With GGA-PBEsol, we obtain for AgPdSn2 [P4/mmm] (on the lattice of AgInSn2) a N(E) within ~0.2 eV of EF of 0.450 states/eV per atom and a mean Fermi velocity ⟨vF⟩ of 7.183 10⁵ m/s. Calculations on SnGe6C [Pm] with PET-MAD-S 1.6 (machine-learned potential) yield a ΔEf of 0.35 eV atom⁻¹.